Simulation summary

| crystal | space group | method | result |
|---|---|---|---|
| WRh3 | P63/mmc | HSE | elastic constant C33 584.6 GPa; elastic constant C44 139.4 GPa; Poisson's ratio (Hill average) 0.300; longitudinal speed of sound in a polycrystal 5.994 km/s; transverse speed of sound in a polycrystal 3.205 km/s; elastic Debye temperature 444.1 K |
| TaWS4 | P-6m2 | rev-vdW-DF2 | elastic constant C33 64.87 GPa; elastic constant C44 13.03 GPa; Poisson's ratio (Hill average) 0.252 |
| V2WMn2 | R-3m | r²SCAN | elastic constant C33 395.7 GPa; elastic constant C44 131.3 GPa; Poisson's ratio (Hill average) 0.304; longitudinal speed of sound in a polycrystal 6.293 km/s; transverse speed of sound in a polycrystal 3.338 km/s; elastic Debye temperature 477.7 K |
| Ti4Ru2NiAl9 | P4mm | HSE | elastic constant C33 199.8 GPa; elastic constant C44 102.8 GPa; Poisson's ratio (Hill average) 0.296; longitudinal speed of sound in a polycrystal 6.864 km/s; transverse speed of sound in a polycrystal 3.692 km/s; elastic Debye temperature 501.0 K |